DFT results

1. SrNi2Ge2 [I4/mmm], (101) surface, 15.3 Å film: HSE06 density of states within about 0.2 eV of the Fermi level 0.381 states/eV per atom
2. Pd4Ni [R-3m], neutral Ni antisite on the Pd site (Ni_{Pd}) (next to 3 Ni and 9 Pd), 35-atom cell: r2SCAN+rVV10 density of states within about 0.4 eV of the Fermi level 0.991 states/eV per atom, spin polarisation near the Fermi level -37.55 %, net spin moment of the cell 16.92 μB, largest spin moment on one atom 1.127 μB
3. VCr7 [I4/mmm], (100) surface, 10.0 Å film: HSE06 (remark: doubtful: it includes the strain energy of another functional's geometry) surface energy 3.75 J/m2
4. CoPd3 (110) [P4/mmm], 3.8 Å film: PBEsol surface energy 2.04 J/m2
5. CrIr2 (10-10) [P-62m], 6.2 Å film: BLYP density of states within about 0.2 eV of the Fermi level 1.308 states/eV per atom, spin polarisation near the Fermi level 18.63 %, largest spin moment on one atom 2.287 μB
6. SnHgS2 (110) [P-1], 9.2 Å film: HSE06 (remark: doubtful) work function 4.81 eV
7. Ru2PtNiAl4 [P4mm], (110) surface, 4.3 Å film: r2SCAN work function 4.87 eV
8. ordered Cd0.25Zn0.75Te [R3m]: PET-OMat-S (machine-learned potential) volume 31.2 Å³/atom
9. ZnV2O6 (110) [Amm2], 3.7 Å film: PBEsol ionization potential 7.55 eV
10. ordered LaP0.5As0.5 (11-20) [R-3m], 6.4 Å film: vdW-DF-C09 work function 3.15 eV
11. AgAlSnSe4 [Imma]: SevenNet-0 (machine-learned potential) bulk modulus 56 GPa
12. Sc4AsSbBi2 [P2/m], neutral Bi vacancy (site 2 of 2), 32-atom cell, from the pure elements: BEEF-vdW (remark: doubtful: it includes the strain energy of another functional's geometry) formation energy 2.16 eV
13. CrIr [Pmma], (100) surface, 10.4 Å film: rMS-RPBEl density of states within about 0.2 eV of the Fermi level 1.013 states/eV per atom
14. KCdSbCl6 (11-20) [P312], 10.3 Å film: r2SCAN+SOC (remark: doubtful: it includes the strain energy of another functional's geometry) surface energy 0.16 J/m2
15. Ga2Te5 [I4/m], Zn on the Ga site (Zn_{Ga}), 25% Zn: r2SCAN lattice constant a 7.988 Å, lattice constant c 6.981 Å, mean distance from the doped site to its 4 nearest neighbours 2.668 Å, change in volume per atom -3.078 %
16. PdZn3 [Pm-3m], (111) surface, 8.8 Å film: LDA density of states within about 0.2 eV of the Fermi level 0.468 states/eV per atom
17. MgCd2S2Te (11-20) [P3m1], 10.6 Å film: HSE06 computed smallest direct gap 2.116 eV
18. K2PtTe2 [C2/m]: HISS computed widest gap near the Fermi level 1.702 eV, computed gap between filled and empty levels 1.702 eV
19. BaPtGa3 [I4mm], neutral Ga antisite on the Pt site (Ga_{Pt}), 25-atom cell, from the pure elements: TPSS (remark: doubtful: it includes the strain energy of another functional's geometry) formation energy 0.76 eV
20. Li4SrAs2 [R-3m], (11-20) surface, 6.6 Å film: HISS ionization potential 4.28 eV
21. Hf6NiTe2 [P31m], P on the Te site (P_{Te}), 1 in 6: HSE06 density of states within about 0.4 eV of the Fermi level 0.461 states/eV per atom
22. Ca2Rh2Sb [C2/c]: MACE-MPA-0 (machine-learned potential) formation energy -0.70 eV/atom
23. CaCu2Si [R-3m]: LDA volume 16.9 Å³/atom
24. CsRbMgSn [Amm2], Sb on the Sn site (Sb_{Sn}) (site 1 of 2), 1 in 8: optB88-vdW (remark: doubtful: it includes the strain energy of another functional's geometry) substitution energy -0.74 eV